First-principles data

With DFT-r2SCAN, we obtain for hexagonal GaNiMn (remark: not an altermagnet) a current spin polarization along the optimal direction of 0.00 %, a maximal altermagnetic spin-splitting energy of 0.00 eV and an avg. altermagnetic splitting ΔE_avg of 0.000 eV.
Calculations on wolframite-type manganese molybdate with r2SCAN+U (remark: not an altermagnet) yield a current spin polarization along the optimal direction of 0.00 %, a maximal altermagnetic spin-splitting energy of 0.00 eV and an avg. altermagnetic splitting ΔE_avg of 0.000 eV.
Calculations on Fe3Ge (space group Pm-3m) with DFT-r2SCAN (remark: not an altermagnet) yield a current spin polarization along the optimal direction of 0.00 %, a maximal altermagnetic spin-splitting energy of 0.00 eV and an avg. altermagnetic splitting ΔE_avg of 0.000 eV.
With r2SCAN+U, we obtain for tricobalt tellurate (Co3TeO6) (space group C2/c, monoclinic) (remark: not an altermagnet) a current spin polarization along the optimal direction of 0.00 %, a maximal altermagnetic spin-splitting energy of 0.00 eV and an avg. altermagnetic splitting ΔE_avg of 0.000 eV.
With r2SCAN+U, we obtain for Cu5Cr2O10 (space group P-1) (remark: not an altermagnet) a current spin polarization along the optimal direction of 0.00 %, a maximal altermagnetic spin-splitting energy of 0.00 eV and an avg. altermagnetic splitting ΔE_avg of 0.000 eV.
Calculations on V4ZnCu3O14 (space group P1, triclinic) with r2SCAN+U (remark: not an altermagnet) yield a current spin polarization along the optimal direction of 0.00 %, a maximal altermagnetic spin-splitting energy of 0.00 eV and an avg. altermagnetic splitting ΔE_avg of 0.000 eV.
Calculations on MgEu2H6 (space group P-3m1, trigonal) with DFT-r2SCAN (remark: not an altermagnet) yield a current spin polarization along the optimal direction of 0.00 %, a maximal altermagnetic spin-splitting energy of 0.00 eV and an avg. altermagnetic splitting ΔE_avg of 0.000 eV.
With DFT-r2SCAN, we obtain for Heusler GaTaCo2 (remark: not an altermagnet) a current spin polarization along the optimal direction of 0.00 %, a maximal altermagnetic spin-splitting energy of 0.00 eV and an avg. altermagnetic splitting ΔE_avg of 0.000 eV.
With DFT-r2SCAN, we obtain for FeCoB (space group Fmmm) (remark: not an altermagnet) a current spin polarization along the optimal direction of 0.00 %, a maximal altermagnetic spin-splitting energy of 0.00 eV and an avg. altermagnetic splitting ΔE_avg of 0.000 eV.
With DFT-r2SCAN, we obtain for Hg3CuPd4 (space group P4/mmm, tetragonal) (remark: not an altermagnet) a current spin polarization along the optimal direction of 0.00 %, a maximal altermagnetic spin-splitting energy of 0.00 eV and an avg. altermagnetic splitting ΔE_avg of 0.000 eV.
Calculations on Ca2FePdO6 (space group P21/c) with DFT-r2SCAN (remark: not an altermagnet) yield a current spin polarization along the optimal direction of 0.00 %, a maximal altermagnetic spin-splitting energy of 0.00 eV and an avg. altermagnetic splitting ΔE_avg of 0.000 eV.
Calculations on Ga2Mn (space group P4/mmm, tetragonal) with DFT-r2SCAN (remark: not an altermagnet) yield a current spin polarization along the optimal direction of 0.00 %, a maximal altermagnetic spin-splitting energy of 0.00 eV and an avg. altermagnetic splitting ΔE_avg of 0.000 eV.
With r2SCAN+U, we obtain for Mn4Ce4O11 (space group Pm, monoclinic) (remark: not an altermagnet) a current spin polarization along the optimal direction of 0.00 %, a maximal altermagnetic spin-splitting energy of 0.00 eV and an avg. altermagnetic splitting ΔE_avg of 0.000 eV.
Calculations on CoZrSi (space group Pnma, orthorhombic) with DFT-r2SCAN (remark: not an altermagnet, but too close in energy to one to be ranked) yield a current spin polarization along the optimal direction of 0.00 %, a maximal altermagnetic spin-splitting energy of 0.00 eV and an avg. altermagnetic splitting ΔE_avg of 0.000 eV.
With DFT-r2SCAN, we obtain for iron monoaluminide (FeAl) (space group P4/mmm, tetragonal) (remark: not an altermagnet) a current spin polarization along the optimal direction of 0.00 %, a maximal altermagnetic spin-splitting energy of 0.00 eV and an avg. altermagnetic splitting ΔE_avg of 0.000 eV.
Calculations on MoV3O6 (space group Pna21, orthorhombic) with r2SCAN+U (remark: not an altermagnet) yield a current spin polarization along the optimal direction of 0.00 %, a maximal altermagnetic spin-splitting energy of 0.00 eV and an avg. altermagnetic splitting ΔE_avg of 0.000 eV.